First-principles data

Task: estimate the DFT (LDA) result for a neutral W vacancy (site 1 of 2) in WC (space group R3m) (28-atom cell, C-rich) (remark: doubtful: it includes the strain energy of another functional's geometry).
Answer: energy of formation 4.49 eV

Task: estimate the rigid-ion Morse (force field) result for the (001) face of monoclinic O2Zr (5.2-Å-thick slab).
Answer: surface energy γ 2.24 J m-2
Measurements on O2Zr (monoclinic, P21/c) find a mean surface energy of 2.9 J/m² (surface enthalpy, hydrated surface, averaged over facets, calorimetry on nanoparticles).

Task: estimate the PBEsol+D3(BJ) result for a freestanding sheet of GaInSe2 (space group P-3m1, #164) (N = 3 layers).
Answer: calculated bandgap 0.79 eV

Q: What does DFT-PBE give for the (110) face of AlAs (14.2-Å-thick slab)?
A: The calculated bandgap is 0.87 eV.
In the lab, bulk AlAs (F-43m) shows a band gap of 2.2 eV (0 K).

Q: What does DFT (LDA) give for the (0001) face of hexagonal GeO2 (7.6-Å-thick slab)?
A: The ionization potential is 8.54 eV.

Q: What does DFT-PBE give for GeSi2Sn (space group R3m, #160) (with -2.4% equibiaxial strain applied parallel to (0001))?
A: The density of states N(E) averaged over approximately E_F ± 0.4 eV is 0.168 states/eV per atom.

Task: estimate the PET-OMat-S+D3(BJ) (machine-learned potential) result for the (010) face of GeN4Si2 (space group P2_1/m, #11) (4.4-Å-thick slab).
Answer: surface energy γ 2.84 J m-2

Task: estimate the SevenNet-0 (machine-learned potential) result for BrCl3H8Li4O4 (space group Pm, #6).
Answer: V/N 11.9 Å³/atom

Task: estimate the DFT-PBEsol result for the (100) surface of Ga3PAs2 (space group Imm2) (5.9 Å film).
Answer: surface energy γ 0.79 J m-2

Q: What does HSE06@PBE give for the (0001) face of corundum-type In2O3 (space group R-3c, #167) (9.7-Å-thick slab)?
A: The electron affinity χ is 4.83 eV.
In experiments on In2O3 (Ia-3), the electron affinity is 4.5 eV.

Q: What does DFT-PBE give for a neutral Pd-site vacancy (V_{Pd}) in Cl4Cs2Pd (space group P4/mmm, #123) (periodic cell with 28 atoms)?
A: The maximum atom-resolved spin moment is 0.231 μB.

Task: estimate the DFT-PBE result for a neutral Cr-site vacancy (V_{Cr}) in Cr3Fe3Ge2 (space group P-6m2, #187) (pure-element reservoirs, 24-atom supercell) (remark: doubtful).
Answer: energy of formation 0.87 eV

Task: estimate the PET-OMat-S+D3(BJ) (machine-learned potential) result for In substituting for Mo (next to 4 S and 2 Se) in Mo2S3Se (space group P-1) (1 in 8).
Answer: substitutional energy 4.52 eV

Q: What does DFT-PBE give for a substitutional Hf impurity at the Zr site (Hf_{Zr}) (next to 6 N) in CN3Zr4 (space group R-3m, #166) (x_Hf = 25%)?
A: The a is 3.261 Å, the c-axis length is 31.98 Å, the mean dopant-site bond length (CN = 6) is 2.263 Å and the lattice volume change on a per-atom basis is -0.915 %.

Q: What does rev-vdW-DF2 give for a sheet of BiBr3 (space group C2/m) (1 layer)?
A: The ionization potential is 7.34 eV.

Task: estimate the DFT-PBE result for the (110) face of ClCs (space group Pm-3m, #221) (14.0-Å-thick slab).
Answer: electron affinity χ 0.88 eV